Calculated properties

BaCaZnSe3 (Cmcm) | HSE06 | theoretical max. energy gap near E_F 2.775 eV | theoretical ε(lowest unoccupied) − ε(highest occupied) 2.775 eV
MgLaNO (Pmc21), neutral O vacancy, 32-atom cell | HSE12s | theoretical max. energy gap near E_F 1.165 eV | theoretical ε(lowest unoccupied) − ε(highest occupied) 1.165 eV
ZrSn2S2Se4 (P3m1) | HSE06+D3(BJ) | theoretical max. energy gap near E_F 1.231 eV | theoretical ε(lowest unoccupied) − ε(highest occupied) 1.231 eV
Ruddlesden–Popper Sr3Ti2O7 (I4/mmm), K substituting for Sr (12-fold site), 1 in 6 | HSE06 | theoretical max. energy gap near E_F 2.945 eV | theoretical ε(lowest unoccupied) − ε(highest occupied) 0.000 eV | total magnetic moment per cell 1 μB | maximum atom-resolved spin moment 0.142 μB; vs measured: undoped Sr3Ti2O7 (layered perovskite, I4/mmm): band gap = 3.2 eV
Zn3GaAlN4 (Cc) | r²SCAN+rVV10 | theoretical max. energy gap near E_F 1.115 eV | theoretical ε(lowest unoccupied) − ε(highest occupied) 1.115 eV
Rb2NaIrCl6 (I4/m) | PBEsol | theoretical max. energy gap near E_F 1.568 eV | theoretical ε(lowest unoccupied) − ε(highest occupied) 1.568 eV
Ga4P3As (I-42m) | rev-vdW-DF2 | theoretical max. energy gap near E_F 1.292 eV | theoretical ε(lowest unoccupied) − ε(highest occupied) 1.292 eV; vs measured: GaP0.75As0.25 (alloy, F-43m): band gap = 2.12 eV (300 K, indirect, single-crystal epitaxial film, optical measurement)
KBaVF6 (P3m1), neutral Li at an interstitial site (Li_i), cell size N_atoms = 27 | mTASK | theoretical max. energy gap near E_F 3.762 eV | theoretical ε(lowest unoccupied) − ε(highest occupied) 0.000 eV
GdOCl (P4/nmm), Br substitutional on Cl (Br_Cl), 1 of 8 replaced | HSE06 | theoretical max. energy gap near E_F 6.109 eV | theoretical ε(lowest unoccupied) − ε(highest occupied) 6.109 eV | total magnetic moment per cell 56 μB | maximum atom-resolved spin moment 6.936 μB
Mg2Zn4S5Se (Cm), neutral S vacancy (V_S) (site 1 of 5), cell size N_atoms = 36 | DD-RSH-CAM (remark: doubtful: the step to a band edge, which was taken from another method's bands, may not hold here) | theoretical max. energy gap near E_F 3.886 eV | theoretical ε(lowest unoccupied) − ε(highest occupied) 3.886 eV
LiNbO3-type ZnGeO3 (R3c), Rh substitutional on Zn (Rh_Zn), 1 of 8 replaced | PBEsol (remark: doubtful) | theoretical max. energy gap near E_F 0.720 eV
La2NiZnO6 (C2/m) | HSEsol | theoretical max. energy gap near E_F 2.025 eV | theoretical ε(lowest unoccupied) − ε(highest occupied) 2.025 eV